{"formula": "intermetallic YZrRu", "sg": "Pnma", "case": "(112) face", "xc": "PBEsol", "vacuum work function [eV]": 3.5}
{"formula": "Mo2CH", "sg": "P-3m1", "case": "(01-11) face", "xc": "r2SCAN", "vacuum work function [eV]": 4.2}
{"formula": "ScNiC2 (scandium nickel carbide)", "sg": "P4/nmm", "case": "(111) face, no spin", "xc": "r2SCAN", "vacuum work function [eV]": 3.8}
{"formula": "NbV3O (niobium vanadium oxide)", "sg": "P4/mmm", "case": "(111) face", "xc": "PBEsol", "vacuum work function [eV]": 3.7}
{"formula": "intermetallic Pd4Ag3Hg", "sg": "Pmmm", "case": "(211) face", "xc": "r2SCAN", "vacuum work function [eV]": 4.8}
{"formula": "Ni3Zn3Ge4 (nickel zinc germanide)", "sg": "Im-3m", "case": "(111) face, no spin", "xc": "r2SCAN", "vacuum work function [eV]": 4.5}
{"formula": "Sc8Hf3TaN12", "sg": "C2/m", "case": "(13-3) surface", "xc": "r2SCAN", "vacuum work function [eV]": 1.9}
{"formula": "intermetallic TiTaRu2", "sg": "Fm-3m", "case": "(110) face", "xc": "PBEsol", "vacuum work function [eV]": 4.6}
{"formula": "AgZnIn4", "sg": "P4/nbm", "case": "(211) surface", "xc": "r2SCAN", "vacuum work function [eV]": 3.9}
{"formula": "Ta2Ni3Si", "sg": "P63/mmc", "case": "(11-20) surface", "xc": "r2SCAN", "vacuum work function [eV]": 4.6}
{"formula": "Pt6AlSn", "sg": "Fm-3m", "case": "(110) surface", "xc": "r2SCAN", "vacuum work function [eV]": 4.7}
{"formula": "intermetallic Y2NiRh", "sg": "Fm-3m", "case": "(211) face, no spin", "xc": "PBEsol", "vacuum work function [eV]": 3.1}